Computed values

[PBEsol] trigonal KAlTe2 (space group P3m1): ρ_calc = 3.487 g cm⁻³, average nearest-neighbor distance ⟨d_NN⟩ = 2.725 angstrom, lattice parameter along the a axis = 4.404 angstrom, c-axis lattice parameter = 9.108 angstrom, ⟨d⟩ from the K site to its 4 NNs = 3.300 angstrom
[GW (G₀W₀@PBE)] rhombohedral scandium aluminate (space group R3c): calculated bandgap energy = 7.38 eV